Computed values

DFT-LDA run on Al₂GaP₃ (I4̄m2, tetragonal) finished: calculated VBM–CBM gap = 1.51 eV
DFT-LDA run on chromium monoboride, (001)-oriented film, thickness ≈ 7 Å (remark: doubtful) finished: calculated VBM–CBM gap = 0.00 eV
HSE06@PBE run on CsRbO2 (Pmmn) finished: calculated VBM–CBM gap = 3.43 eV
DFT-LDA run on Fe₃Ni₂, (001)-oriented film, ~13 Å thick ({100} of the parent tetragonal lattice), outermost Ni replaced by Pd finished: calculated VBM–CBM gap = 0.00 eV
r2SCAN meta-GGA run on ordered LiTa₀.₅Nb₀.₅O₃ (C2, monoclinic) finished: calculated VBM–CBM gap = 4.24 eV
HSE06 hybrid DFT run on (0 1 0) BiGe₂SbTe₅ surface (Cm, monoclinic), 9.1 Å thick film (remark: doubtful) finished: calculated VBM–CBM gap = 0.50 eV
DFT (PBE) run on (1 0 0) Br₄F₂Mg₃ surface (I4/mmm, tetragonal), 15.7 Å thick film finished: calculated VBM–CBM gap = 3.48 eV
HSE06@PBE run on alpha-Ga2O3 (R-3c), (0001) surface, 4.5 Å film finished: calculated VBM–CBM gap = 4.09 eV [measured: bulk Ga2O3 (α, corundum, R-3c): band gap 5.1 eV]
DFT (PBE) run on rubidium niobate (P4mm, tetragonal) finished: calculated VBM–CBM gap = 1.64 eV
DFT (PBEsol) run on NiAgAl2 (R-3m), (11-20) surface, 7.0 Å film finished: calculated VBM–CBM gap = 0.00 eV
SCAN run on ScAlN2 (R-3m), (11-20) surface, 6.1 Å film finished: calculated VBM–CBM gap = 1.69 eV
HSE06@PBE run on BTaO4 (I41/amd), (110) surface, 8.8 Å film finished: calculated VBM–CBM gap = 5.33 eV